Computed values

1. AsB5P3Sb (space group R3m): r2SCAN lowest zone-center optical phonon frequency (negative if imaginary) 97.79 cm⁻¹, lattice thermal conductivity κ⊥ (normal to c) at 300 K 205.9 W/m·K
2. Ta3TiW2 (space group P4/mmm): PBEsol lowest zone-center optical phonon frequency (negative if imaginary) 67.03 cm⁻¹, phonon-induced electrical resistivity parallel to the basal plane at 300 K 19.05 μΩ cm, phonon-limited resistivity along the c axis at 300 K 47.51 μΩ cm, total EPC strength λ 0.892, electronic mean free path at T = 300 K 3.512 nm
3. gallium (Ga) (space group Cmcm), pressurized to 12 GPa: r2SCAN lowest zone-center optical phonon frequency (negative if imaginary) 61.89 cm⁻¹
4. As5B4Ga (space group Cm): PBEsol lowest zone-center optical phonon frequency (negative if imaginary) 76.64 cm⁻¹
5. SrCa2F6 (space group P-31m): r2SCAN lowest zone-center optical phonon frequency (negative if imaginary) 63.74 cm⁻¹
6. Nb3Ge2Sn (space group P3m1): PBEsol lowest zone-center optical phonon frequency (negative if imaginary) 23.41 cm⁻¹
7. Ag2Rb2Se4Ti (space group C222): PBEsol lowest zone-center optical phonon frequency (negative if imaginary) 31.15 cm⁻¹, relative permittivity εr (electronic contribution, averaged over directions) 5.735, long-wavelength index of refraction (isotropic average) 2.395
8. Ba3Mn2S6 (space group I4/mmm): r2SCAN lowest zone-center optical phonon frequency (negative if imaginary) 44.89 cm⁻¹
9. cubic calcium metasilicate perovskite (space group Pm-3m), (110) plane strained biaxially by +3%: rigid-ion Morse (force field) lowest zone-center optical phonon frequency (negative if imaginary) 160.7 cm⁻¹
10. indium monosulfide (InS) (space group R-3m), -3% biaxial strain parallel to (0001), zero out-of-plane strain: rev-vdW-DF2 lowest zone-center optical phonon frequency (negative if imaginary) 45.59 cm⁻¹
11. IrO2 (space group P42/mnm), +2.25% shear strain between [100] and [001]: PBEsol lowest zone-center optical phonon frequency (negative if imaginary) 176.9 cm⁻¹
12. AlGa2Ni2 (space group P-3m1), +1% biaxial strain parallel to (0001), zero out-of-plane strain: PET-OMAD-S (machine-learned potential) lowest zone-center optical phonon frequency (negative if imaginary) 134.3 cm⁻¹